Calculated properties

[r2SCAN with semicore states] amorphous Ga-Zn-O with Ga:Zn = 5:1, O atom (bonded to 3 Ga at 1.87 to 1.98 Å), sample 4, generated by quenching, no defect introduced (remark: such values missed their lab check; a learned potential made the glass): ¹⁷O NMR quadrupolar coupling parameter C_Q = 5.14 MHz
[RPBE//r2SCAN+rVV10] sixfold-coordinated site on the α-AlF3 (01-12) surface, reaction Al(NH2)* + F* + NH3(g) → Al(NH2)2* + HF(g) at a top Al atom (originally bonded to 6 F), A = 1.92 nm² per surface cell (remark: not checked against measurements): ligand-uptake reaction energy = 0.68 eV
[DD-PBE0 on HSE06 geometries] m-hafnium dioxide, N replacing O adjacent to Ca replacing Hf, charge +1, spin 1, on the O site with 3 Hf at a mean 2.08 Å, about C1 symmetry, nucleus: Ca with 6 O at 2.14 to 2.43 Å and 1 N at 2.37 Å, part of the defect, 2.37 Å from the atom with the most spin: calcium-43 NQCC = -2.89 MHz, integrated spin magnetization in the atom's Voronoi volume = 0.022 electrons
[rev-vdW-DF2//r2SCAN+rVV10] H-Ge(111) surface with each top Ge atom singly terminated, etch step (*Ge)2GeBr2 + HBr(g) → (*Ge)GeBr3 + *GeH (HBr breaking the Ge-Ge back bond; once the site has reacted with 1 HBr), 1.25 nm² slab model (remark: r2SCAN+rVV10 missed its lab check on barriers): E_a (from the adsorbed state) = 1.52 eV, saddle-point energy relative to the separated-reactant asymptote = 1.24 eV, E_a,rev = 1.40 eV
[binary-encounter-Bethe (BEB) theory on G0W0 levels//ωB97X-D3(BJ)] gaseous SiN, name: silicon mononitride (remark: not checked against measurements): total electron-impact ionization cross section at 12 eV = 0.326 Å², total electron-impact ionization cross section at 15 eV = 1.19 Å², total electron-impact ionization cross section at 20 eV = 2.54 Å², total electron-impact ionization cross section at 30 eV = 4.16 Å², total electron-impact ionization cross section at 50 eV = 5.27 Å², total electron-impact ionization cross section at 70 eV = 5.39 Å²
[ωB97X-D3(BJ)] gaseous Pd(NH2)(hfac)⁻, doublet, anion of: amido(hexafluoroacetylacetonato)palladium: interatomic distance d(Pd-N) = 2.004 Å, shortest Pd–O bond length (central atom to ligand) = 2.178 Å, max. central atom-ligand distance d(Pd-O) = 2.386 Å, smallest angle subtended at palladium by its nitrogen and oxygen neighbours = 112 deg, widest angle at palladium between Pd–N and Pd–O bonds = 166 deg, O–Pd–O interatomic angle = 82 deg
[rev-vdW-DF2//r2SCAN+rVV10] β-Si3N4(0001) with 6.0 F and 6.0 NH per nm², reaction Si* + F* + CH3COOH(g) → Si(CH3COO)* + HF(g) at a top Si atom (originally bonded to 3 N and 1 F), 1.50 nm² cell (remark: not checked against measurements): ligand-uptake reaction energy = 0.51 eV
[harmonic transition-state theory on optB88-vdW//rev-vdW-DF2] surface reaction SiCl2I2(a) → SiClI2(a) + Cl(a) on the Si termination of HfSi(210) (unit cell axes b < c < a) (remark: the same calculation in rev-vdW-DF2 missed its lab check on barriers; it probably has a faster way to split): log10 of the reverse reaction rate per site in s⁻¹ at unit coverages and 300 °C = 0.8, log10 of the probability of reaction per surface impingement from the gas at 300 °C = 0.0
[HSE06 ΔSCF on r2SCAN geometries] non-crystalline In–Ga–Zn oxide with [In]:[Ga]:[Zn] = 5:1:3, O atom (of a hydroxyl; neighbours Zn at 2.20 Å (which has 5 O), In at 2.25 Å (6 O), In at 2.32 Å (5 O), In at 2.46 Å (6 O); H at 0.975 Å; 0.98 Å from the defect) at interstitial H (charge +1; as a hydroxyl; nearest metals Zn at 2.6 Å, In at 2.6 Å, In at 2.7 Å, In at 2.7 Å and In at 2.8 Å) (remark: a learned potential made the glass; without the cell's charged background, about 0.2 eV higher per unit of positive charge): O 1s core-level binding energy shift relative to the O average in the defect-free film = 1.57 eV
[harmonic transition-state theory on RPBE//rev-vdW-DF2] bond cleavage in N2O* to yield N2* and O* on Rh(111) with an acetylacetonate adlayer of 1.9 ligands nm⁻², 1.57 nm² cell, acac: acetylacetonate (remark: the reactant is unbound in this method, so this means little): log10 k_f(200 °C) in s⁻¹ = 12.3, log10 k_f(300 °C) in s⁻¹ = 12.5, log10 k_f(400 °C) in s⁻¹ = 12.6
[RPBE + harmonic transition-state theory on rescaled r2SCAN geometries and vibrations] RuSi in Pm-3m, Br migration by the interstitial mechanism, on the way Br takes a site of Si and pushes that atom out (remark: not checked against measurements; the small cell strains the interstitial, raising its energy; the small cell strains the saddle, raising its energy; one saddle of the network is mostly a move of host atoms, with an assumed prefactor; the barrier differs much at the rougher settings that chose the path; most of the impurity would be trapped at vacancies, so a measured diffusivity would be lower): common logarithm of the diffusion constant in m² s⁻¹ at 100 °C = -20.9, common logarithm of the diffusion constant in m² s⁻¹ at 400 °C = -15.0, common logarithm of the diffusion constant in m² s⁻¹ at 800 °C = -12.3, diffusion E_a (local Arrhenius slope, 400 °C) = 0.97 eV, log₁₀ of the diffusivity prefactor in m²/s at 400 °C = -7.7
[r2SCAN with semicore states] amorphous In-Ga-O with In:Ga = 1:2, Ga atom (bonded to 4 O at 1.82 to 1.98 Å), sample 7, generated by quenching, no defect introduced (remark: such values missed their lab check; a learned potential made the glass): ⁷¹Ga quadrupolar coupling constant C_Q = -16.0 MHz